At the HSE06 on r2SCAN geometries level, an O atom (bonded to 2 In and 2 Ga at 1.96 to 2.34 Å) in amorphous InGaZnO4 (defect-free, quenched sample 5) (remark: such values missed their lab check; a learned potential made the glass) shows a ¹⁷O QCC (C_Q) of 2.85 MHz. According to DFT-r2SCAN, an O atom (bonded to 1 In, 2 Ga and 1 Zn at 1.91 to 2.28 Å) in amorphous mixed oxide of indium, gallium and zinc in the atomic proportions 2:1:1 (defect-free quenched configuration #2) (remark: such values missed their lab check; a learned potential made the glass; the sign means little, as η is near 1) has a ¹⁷O QCC (C_Q) of -1.54 MHz and a ηQ of 0.93. According to DFT-r2SCAN, an O atom (bonded to 1 In and 2 Ga; 3.46 Å from the defect) at an O vacancy holding one H (charge +1; as H on metal; the missing O was bonded to 4 In; nearest metals In at 2.2 Å, In at 2.3 Å, In at 2.4 Å, In at 2.5 Å and In at 3.7 Å) in amorphous In-Ga oxide (In:Ga = 1:1) (remark: such values missed their lab check; a learned potential made the glass) has a ¹⁷O QCC (C_Q) of 4.90 MHz and a ηQ of 0.36. At the r2SCAN with semicore states level, an O atom (bonded to 1 In, 2 Ga and 1 Zn at 1.89 to 2.61 Å) in amorphous mixed oxide of indium, gallium and zinc in the atomic proportions 4:2:3 (defect-free quenched configuration #2) (remark: such values missed their lab check; a learned potential made the glass) shows a ¹⁷O QCC (C_Q) of -3.38 MHz.